First-principles data

Q: What does ωB97X-D3(BJ) give for gaseous Ti(NMe2)3(SMe) (name: tris(dimethylamido)(methanethiolato)titanium)?
A: The shortest Ti-N distance (center to ligand) is 1.864 Å, the longest Ti-N distance (center to ligand) is 1.878 Å, the Ti-S distance is 2.339 Å, the smallest N-Ti-N angle is 108 degrees, the largest N-Ti-N angle is 111 degrees and the smallest N-Ti-S angle is 106 degrees.

Task: estimate the DFT-PBEsol result for vacancy-mediated C diffusion on the O sublattice in zircon-type ZrSiO₄ (path: the lowest for long-range travel, charge -2) (remark: not checked against measurements).
Answer: lowest principal value of the saddle's elastic dipole less the ground state's orientation average (positive if it expands the crystal) -25.7 eV, middle principal value of the saddle's elastic dipole less the ground state's orientation average (positive if it expands the crystal) -15.7 eV and highest principal value of the saddle's elastic dipole less the ground state's orientation average (positive if it expands the crystal) 1.7 eV